clean (100)-oriented TiN surface, bis(ethylcyclopentadienyl)ruthenium adsorbed on a full inhibitor layer of methanesulfonic acid (bound by MeSO3H → CH3SO3* + ½ H2; 5.6 per nm²), 1.78 nm² supercell by r²SCAN+rVV10 => shortest distance from the molecule's H to an inhibitor's O 2.30 Å, height of the precursor's Ru above the undisturbed layer's top heavy atom 3.9 Å, net Bader charge of the adsorbed molecule 0.02 e
a-SiO2 with a surface OH coverage of 4.1 per nm², bis(cyclopentadienyl)dihydridomolybdenum adsorbed on a full inhibitor layer of acetic acid (bound by AcOH + OH* → C2H3O2* + H2O; 3.4 per nm²), less one molecule per cell,, 1.45 nm² supercell by r²SCAN+rVV10 (remark: one patch of a glass that a learned potential made; the slab has a lower form) => shortest distance from the molecule's H to an inhibitor's O 2.50 Å, height of the precursor's Mo above the undisturbed layer's top heavy atom 0.7 Å, net Bader charge of the adsorbed molecule 0.02 e